Simulation summary

[DD-PBE0 on HSE06 geometries] baddeleyite-type hafnium dioxide, nitrogen–lithium defect pair (N_O–Liᵢ), charge +1, spin 1/2, on the O site with 3 Hf at a mean 2.08 Å, about C1 symmetry, nucleus: O with 3 Hf at 2.05 to 2.14 Å, 2.81 Å from the atom with the most spin (remark: this charge is never the stable one): isotropic ¹⁷O hyperfine coupling a = -8.50 MHz, axial ¹⁷O hyperfine coupling b (A∥ = a + 2b) = -5.51 MHz, quadrupole coupling eQVzz/h of ¹⁷O = 0.70 MHz, net spin on the atom (in its Voronoi cell) = 0.033 electrons
[harmonic transition-state theory on r²SCAN+rVV10//rev-vdW-DF2] reaction Ir(C2H4)2(acac)* → Ir(C2H4)(acac)* + C2H4* on Ir(211) precovered with 4.4 Al per nm², 1.82 nm² cell, acac: acetylacetonate (remark: the same calculation in rev-vdW-DF2 missed its lab check on clean surfaces' barriers; an adsorbed state may be short-lived; DFT didn't follow the whole path; may be too fast, as any rise to the separated fragments isn't counted): log10 of the forward rate constant in s⁻¹ (200 °C) = 7.0, log10 of the forward rate constant in s⁻¹ (300 °C) = 8.2, log10 of the forward rate constant in s⁻¹ (400 °C) = 9.2
[r²SCAN molecular dynamics] fluorinated α-Al2O3(0001), with 15.3 bridging F per nm², then modified (O replaced by 2 F: 0.7 per nm²), recoil ejection of AlF from the surface, E_recoil = 17.78 eV applied to AlF as a whole along the outward surface normal, 3 Al-F surface bonds, Al 1.63 Å below the topmost atom, 1.37 nm² cell, 0 K, single trajectory, desorbing fragment = kicked atoms and any ligands dragged along, minus those lost: rise of the departing fragment (at 77.67 fs) = 3.54 Å, rise of the departing fragment (at 104.21 fs) = 4.02 Å
[r²SCAN with HSE06 band edges] zirconium orthosilicate [I4₁/amd], platinum at an interstitial site (Ptᵢ), at the chemical-potential limit giving the lowest formation energy, Δμ(Pt) = 0 eV (elemental reference) (remark: a lower state may be missing; an unsure finite-size correction; not checked against measurements): formation energy with Fermi level at valence band top (charge +4) = -2.54 eV, formation energy with Fermi level at valence band top (charge +3) = -1.13 eV
[r²SCAN with HSE06 band edges] rhombohedral barium titanium oxide [R3m], bismuth substitutional on barium (BiBa), Δμ_i = 0 for all elements, relative to the elemental phases (remark: not checked against measurements): formation energy with Fermi level in mid gap = 4.28 eV, most stable charge with Fermi level in mid gap = 1 e
[ωB97M-V//ωB97X-D3(BJ)] the gas-phase protolysis Pt(CH3O)F5 + CH3OH → Pt(CH3O)2F4 + HF (remark: this method missed its lab check on transition metals' reaction enthalpies; a species has a lower, rearranged form; strong spin-orbit coupling is left out): reaction enthalpy at 298 K = -117.8 kJ/mol, Gibbs energy of reaction at 100 °C and 1 bar = -105.3 kJ/mol, Gibbs energy of reaction at 200 °C and 1 bar = -102.3 kJ/mol, Gibbs energy of reaction at 300 °C and 1 bar = -99.6 kJ/mol, Gibbs energy of reaction at 400 °C and 1 bar = -97.0 kJ/mol
[r²SCAN+rVV10] α-cristobalite SiO2(101) with 4.9 single silanols per nm², band of the bend of OH bonded to Si (the lower in wavenumber of 2 such; one mode per cell) at the reacting site after the step O-HfI3* + H2S → O-HfI2(SH)* + HI (earlier: HfI4 binds at O-H and loses I as HI), 1.6 nm² cell (remark: the product may have lower forms): share of the named motion in the band = 72 %
[LAK on r²SCAN geometries] amorphous ternary oxide containing indium and zinc in a mole ratio of 1 to 3, In atom (bonded to 6 O; 3.61 Å from the defect) at an O vacancy with one H 3.9 Å away (charge -1; as H on metal; the missing O was bonded to 1 In and 3 Zn; the metals nearest to the vacant site are Zn at 1.5 Å, Zn at 1.7 Å, Zn at 1.8 Å, Zn at 2.6 Å and Zn at 2.9 Å) (remark: such values missed their lab check, which had only other elements; a learned potential made the glass; metals trap two of the electrons, and in HSE06 such forms are almost never as stable as charge +1): quadrupole coupling C_Q of ¹¹⁵In = 143 MHz